Computed values

formula, symmetry, system, functional, result
Mn2FeAl3 (110), P4/mmm, thickness t = 8.0 Å, vdW-DF, DOS within ~0.2 eV of E_F 0.831 states/eV per atom; near-E_F spin polarization -40.86 %; highest spin moment of any atom 2.776 Bohr magnetons
VRu2Si, P42/mmc, -, DFT-PBEsol, magnetization M 0.10 Bohr magnetons per atom
IrRh3, Pmmm, "neutral Ir vacancy defect, 32-atom supercell", r²SCAN+D3(BJ)-ATM, DOS within ~0.4 eV of E_F 1.191 states/eV per atom
VTa2NbC4, R-3m, "Nb-site Mo, 1 in every 4 substituted", r²SCAN+rVV10, substitutional energy 1.44 eV